Computed values

Co<sub>3</sub>Ga in P6<sub>3</sub>/mmc, hexagonal
functional: DFT-r2SCAN
density: 8.96 g cm⁻³
decomposition energy (negative if stable): 81 meV/atom
cohesive energy per atom: 4.24 eV per atom
density of states at the Fermi level: 1.17 per eV per atom

Cu<sub>2</sub>NiO<sub>2</sub> in C2/c, monoclinic
functional: Boltzmann equation in r2SCAN+U
remark: without scattering by spins
lattice thermal conductivity anisotropy κ<sub>max</sub>/κ<sub>min</sub> at 300 K (r2SCAN+U, BTE): 2.74
smallest principal value of the lattice thermal conductivity tensor at 300 K from the Boltzmann transport equation with r²SCAN+U: 3.21 W/m·K
κ<sub>l</sub>,avg (300 K, phonon BTE, r2SCAN+U): 5.52 W/m·K

Ba<sub>7</sub>Al<sub>4</sub>Ge<sub>9</sub> in Fmm2, orthorhombic
functional: DFT-r2SCAN
bulk modulus K: 41 GPa

LiNb<sub>2</sub>B<sub>6</sub> in P6/mmm, hexagonal, (11-21) surface
functional: r2SCAN+rVV10
surface energy σ: 2.96 J m⁻²